First-principles data

According to transition-state theory on ωB97M-V//r2SCAN+rVV10, the reaction O-SiHCl2* + H2O + H2O → O-SiHCl(OH)* + HCl + H2O (co-reactant's ligand exchange; following O-H* + SiHCl3 → O-SiHCl2* + HCl; the grafted Si is bonded to one O of the surface) on α-cristobalite SiO2(101) with 4.9 single silanols per nm² (1.63 nm² cell) (remark: r2SCAN+rVV10 missed its lab check on barriers; a higher saddle may lie on the way; the products lie above the transition state) has a base-10 logarithm of the rate constant (s⁻¹) at 100 °C, with the adsorbed state as the initial state of 4.3, a base-10 logarithm of the rate constant (s⁻¹) at 200 °C, with the adsorbed state as the initial state of 5.9, a base-10 logarithm of the rate constant (s⁻¹) at 300 °C, with the adsorbed state as the initial state of 6.9 and a base-10 logarithm of the rate constant (s⁻¹) at 400 °C, with the adsorbed state as the initial state of 7.6. At the transition-state theory on r2SCAN+rVV10 level, the reaction SiHCl3(g) → SiCl3* + H* (dissociative adsorption) at neighbouring atoms of two dimers in one row (bare Ge and bare Ge) on clean Si(001)-(2×1) (A = 2.36 nm² per surface cell) (remark: this method missed its lab check on barriers; a state with two lone dangling bonds may have a lower, spin-polarized form) shows a base-10 logarithm of the rate constant (s⁻¹) at 800 °C, with the adsorbed state as the initial state of 10.0 and a base-10 logarithm of the rate constant (s⁻¹) at 1000 °C, with the adsorbed state as the initial state of 10.3.